Calculated properties

With DD-PBE0 on HSE06 geometries, we obtain for Mg on Al's site next to a vacancy of Al in α-Al2O3 in R-3c (charge -1, spin 1/2, about C1 symmetry, nucleus: Al with 6 O at 1.76 to 2.08 Å, 1.92 Å from the atom with the most spin) (remark: the ground state is unsure; the isotropic part lacks core polarization) an isotropic ²⁷Al hyperfine coupling a of -16.1 MHz and an axial ²⁷Al hyperfine coupling b (A∥ = a + 2b) of 1.38 MHz. With HSE06 hybrid DFT, we obtain for the carbon-vacancy pair (C$_{N}$–Va$_{N}$) in aluminum nitride (charge -1, spin 1/2, about Cs symmetry, nucleus: Al with 2 N at 1.90 Å and 1 C at 1.92 Å, 3.15 Å from the atom with the most spin) (remark: the isotropic part lacks core polarization) an isotropic ²⁷Al hyperfine coupling a of 178 MHz and an axial ²⁷Al hyperfine coupling b (A∥ = a + 2b) of 12.2 MHz.